Calculated properties

- ZnSr2S3 (space group Pnma): r2SCAN density 3.94 g/cm³, energy above competing phases 36 meV/atom, cohesive energy 4.25 eV/atom
- Ru2Sr4O9 (space group P321): r2SCAN density 5.30 g/cm³, energy above competing phases -50 meV/atom, cohesive energy 5.34 eV/atom
- Sc2Co12Si7 (space group P-6): r2SCAN density 6.62 g/cm³, energy above competing phases 14 meV/atom, cohesive energy 5.11 eV/atom, states at Fermi level 0.57 per eV per atom
- AgYTe2 (space group C2/m): r2SCAN+rVV10 density 6.18 g/cm³, energy above competing phases 10 meV/atom, cohesive energy 4.20 eV/atom; vs expt.: AgYTe2 (trigonal, CuScS2 type, P3m1): density 6.6 g/cm³ (X-ray)